Calculated properties

Compound  Symmetry  Functional  Formation energy [eV per atom]
PF3·2HF  P1  r²SCAN+rVV10  -2.1
Na3AgMgTeO6  C2  DFT (r2SCAN)  -1.7
FeMoO3  P-1  r²SCAN+U  -1.8
CaZn9Si2  I41/amd  DFT (r2SCAN)  0.0
metallic silver (Ag)  Pmna  DFT (r2SCAN)  0.0
CoNi4Zn2Si8  C2/m  DFT (r2SCAN)  -0.4
BiSb2As  P4mm  r²SCAN+rVV10  0.0
Ca2CrRe2O12  C2/c  DFT (r2SCAN)  -2.3
tetratin triphosphide (Sn4P3)  R-3m  DFT-PBEsol  -0.1
BeSiS3  C2221  DFT (r2SCAN)  -0.9
LaTa3O6  P63/mcm  hybrid DFT (HSE06)  -2.8
Ge3Si  P-4m2  r²SCANh  0.0
LiSiC2  I41/a  DFT (r2SCAN)  0.5
BiHg2Te4  P-3m1  r²SCAN+rVV10  -0.1
CaAl3  R-3m  DFT (r2SCAN)  -0.3
Rb2HgGe  C2/m  r²SCAN+rVV10  -0.1
Mg2SnGeN4  Pmn21  hybrid DFT (HSE06)  -0.5
antiperovskite Sc3InB  -  DFT-PBEsol  -0.4
PbPtSe3  Pnma  r²SCAN+rVV10  -0.5
TaNb4C4N  C2/m  DFT (r2SCAN)  -0.8
Cd2InAsS2  Imm2  hybrid DFT (HSE06)  -0.6
In2GeAs  P-4m2  DFT (r2SCAN)  -0.1
SrPt2B2C  I4/mmm  DFT (r2SCAN)  -0.6
AgGeSbS3  P21/c  DFT (r2SCAN)  -0.2
TiP-type HfP  P63/mmc  DFT (r2SCAN)  -1.4
K2CdGeSe4  Pca21  r²SCAN+rVV10  -0.9
RuIr2  Pnma  hybrid DFT (HSE06)  0.0
MgGe  Pnma  DFT (r2SCAN)  -0.1
LaLu(BO3)2  P21/m  DFT (r2SCAN)  -3.3
CaLu2O4  P2/m  hybrid DFT (HSE06)  -3.3
Au2SnSb  Pmn21  DFT (r2SCAN)  -0.1
Ag2Au3In  R32  DFT (r2SCAN)  -0.1